Simulation summary

Crystal & Symmetry & Functional & Result \\
\hline
NaBiWMoO8 & I-4 & r²SCAN shifted to the HSE06 gap with spin–orbit coupling & long-wavelength refractive index 2.22; electronic contribution to the dielectric constant 4.95; refractive index at 589 nm 2.31; zero-frequency electronic birefringence Δn(0) 0.104; 589 nm birefringence 0.132; constringence 18 \\
Gd2O2(CN2) (gadolinium dioxymonocyanamide) & P-3m1 & r²SCAN shifted to the HSE06 gap & long-wavelength refractive index 1.99; electronic contribution to the dielectric constant 3.98; refractive index at 589 nm 2.04; zero-frequency electronic birefringence Δn(0) 0.309; 589 nm birefringence 0.339; constringence 35 \\
SrTlI3 & Cmcm & r²SCAN+rVV10 shifted to the HSE06 gap & long-wavelength refractive index 2.08; electronic contribution to the dielectric constant 4.32; refractive index at 589 nm 2.16; zero-frequency electronic birefringence Δn(0) 0.051; 589 nm birefringence 0.059; constringence 18 \\
Li8TaO6 & P-1 & r²SCAN shifted to the HSE06 gap & long-wavelength refractive index 1.84; electronic contribution to the dielectric constant 3.38; refractive index at 589 nm 2.00; zero-frequency electronic birefringence Δn(0) 0.045; 589 nm birefringence 0.194; energy at which direct absorption first reaches 1 per micrometre 1.99 eV \\